First-principles data

r²SCAN run on monoclinic Dy2(SO3)2(SO4)·2H2O [C2/c, #15] finished: heat of formation = -1.98 eV/atom
r²SCAN+rVV10 run on orthorhombic FrCdCmTe3 [Cmcm, #63] finished: largest sphere-integrated spin magnetisation = 6.84 Bohr magnetons, energy of the most stable non-altermagnetic spin configuration with respect to the most stable altermagnetic one = -3.5 meV per magnetic atom
HSE run on rhombohedral Hg5Se4S [R3m, #160] finished: calculated bandgap energy = 0.00 eV
r²SCAN shifted to the HSE06 gap run on yavapaiite-type BaGe(PO4)2 [C2/m, #12] finished: optical absorption edge at 1 μm⁻¹ (direct transitions only) = 7.20 eV, calculated absorption onset energy minus bandgap = 0.66 eV, optical absorption edge at 10 μm⁻¹ (direct transitions only) = 7.68 eV, coefficient of direct absorption for 589 nm light = 0.00 per μm, ideal PCE at 0.5 μm absorber thickness (direct transitions only) = 0.0 %
r²SCAN run on orthorhombic Mn5Pd4Pt [Pmmm, #47] finished: N(E_F) = 0.11 per eV per atom
r²SCAN run on trigonal Fr3La(PO4)2 [P-3m1, #164] finished: DOS effective mass m_d* of the conduction band = 0.43 m0, effective density of states for electrons at room temperature = 7e+18 cm⁻³, energy difference between the first and second conduction bands = 0.25 eV, m_h* = 8.4 m0, DOS effective mass m*_DOS (holes) = 15 m0, effective density of states at the valence band edge at room temperature = 1.4e+21 cm⁻³
r²SCAN+rVV10 run on monoclinic C2H3ClCu2N4S [C2/c, #15] finished: heat of formation = -0.02 eV/atom
r²SCAN run on monoclinic Rh3Pt7 [C2/m, #12] finished: mean Bader atomic volume of rhodium = 13.4 Å3, mean Bader atomic volume of platinum = 15.6 Å3
r²SCAN run on orthorhombic CoNiAs [Amm2, #38] finished: ω_p = 2.18 eV, RMS Fermi velocity = 2.63 ×10⁵ m/s, resistivity–mean free path product (ρλ) = 28.8 ×10⁻¹⁶ Ω m², lowest plasma frequency ω_p = 1.71 eV, maximum plasma frequency = 2.89 eV, ρλ product along the best axis = 16.1 ×10⁻¹⁶ Ω m²
r²SCAN+SOC run on rhombohedral IrSF [R3m, #160] finished: magnitude of the valence-band spin splitting = 200 meV, spin-splitting parameter α of the valence band = 0.53 eV Å, energy separation of the spin-split conduction bands = 450 meV
r²SCAN run on Ni3Al2Si [Cmmm] finished: mean atomic volume = 11.5 Å³ per atom
r²SCAN run on orthorhombic CaNi5Zn7 [Imm2, #44] finished: stiffness coefficient c11 = 214 GPa, stiffness coefficient c12 = 78.5 GPa, stiffness coefficient c13 = 71.4 GPa, stiffness coefficient c22 = 237 GPa, stiffness coefficient c23 = 54.3 GPa, stiffness coefficient c33 = 235 GPa
r²SCAN run on orthorhombic Hf2Be2Tl [Cmmm, #65] finished: ε_2 at 3 eV excluding the intraband (Drude) term = 17, ε_2 at 5 eV excluding the intraband (Drude) term = 7.7
r²SCAN+rVV10 run on monoclinic Na3Ce2AcTe6 [C2/m, #12] finished: DOS effective mass m_d* of the conduction band = 22 m0, effective density of states for electrons at room temperature = 2.6e+21 cm⁻³, separation between the lowest conduction band and the next one of the same spin = 0.00 eV, DOS effective mass m*_DOS (holes) = 31 m0, effective density of states at the valence band edge at room temperature = 4.4e+21 cm⁻³, E(VB) − E(VB−1) in the spin channel of the valence-band maximum = 0.78 eV
r²SCAN+U run on triclinic Zn2FeNpO6 [P-1, #2] finished: hole eff. mass (20° from [110]) = 3.8 m0, hole eff. mass (20° from [011]) = 8.4 m0, hole band mass in a direction inclined at 29° to [100] = 14 m0
r²SCAN+U run on monoclinic ZnNiCr4O8 [Cm, #8] finished: mean atomic volume = 10.3 Å³ per atom
r²SCAN+rVV10 run on monoclinic Tl4USe4 [C2/m, #12] finished: effective mass of holes in the b direction = 1.0 m0, hole band mass in a direction inclined at 3° to [100] = 31 m0
r²SCAN shifted to the HSE06 gap run on cubic Ag3AuS2 [I4_132, #214] finished: coefficient of direct absorption for 589 nm light = 14 per μm, ideal PCE at 0.5 μm absorber thickness (direct transitions only) = 26.8 %
r²SCAN+U run on orthorhombic Li4Fe2O5 [Cmmm, #65] finished: magnetic moment per atom = 0.00 Bohr magnetons per atom
r²SCAN run on Co4Ni3Pd [C2/m] finished: bulk modulus B_0 = 211 GPa
r²SCAN+U+rVV10 shifted to the HSE06 gap run on trigonal Ni3Ge2O5(OH)4 [P31m, #157] finished: zero-frequency electronic refractive index = 1.74, high-frequency dielectric constant = 3.02, RI at 589 nm = 1.76, Δn (long-wavelength limit) = 0.026, birefringence at 589 nm = 0.024, ν_d = 41
r²SCAN run on layered perovskite strontium pyroniobate [Cmc2_1, #36] finished: occupation n_4d per Nb atom = 2.6, centroid of the occupied Nb 4d PDOS (E_VBM = 0) = -3.44 eV, occupation n_2p per O atom = 5.0, centroid of the occupied O 2p PDOS (E_VBM = 0) = -2.00 eV
r²SCAN+SOC run on hexagonal CrTa3Se6 [P6_322, #182] finished: Cr orbital moment for magnetization along the c axis = 0.012 Bohr magnetons, Se orbital moment for magnetization along the c axis = 0.002 Bohr magnetons, orbital moment μ_L of Cr with magnetisation parallel to [120] = 0.041 Bohr magnetons, orbital moment μ_L of Se with magnetisation parallel to [120] = 0.004 Bohr magnetons
r²SCAN+U run on monoclinic NaLi2Ni(CO3)(PO4) [P2_1, #4] finished: Na-site V_zz = 1.16 ×10²¹ V/m², Na-site field-gradient asymmetry parameter = 0.92, unsigned quadrupole coupling constant (QCC) of Na = 2.91 MHz, highest Na NQR frequency = 1.64 MHz, Ni-site V_zz = 3.20 ×10²¹ V/m², Ni-site field-gradient asymmetry parameter = 0.25